Computed values

Formula & Space group & Case & Method & Solute local moment [Bohr magnetons] & Change in total magnetic moment due to the defect [Bohr magnetons] \\
\hline
Nb & Im-3m & Fe on Nb's site & RPBE & 1.0 & 0.1 \\